Crystal & Space group & Functional & Result \\
\hline
monoclinic Ba₂SrTcO₆ & P2₁/c, #14 & DFT (r2SCAN) & volume 15.6 Å³/atom \\
monoclinic La₃RhAuO & P2₁/m, #11 & DFT (r2SCAN) & resistivity times mean free path along worst axis 57.4 ×10⁻¹⁶ Ω m² \\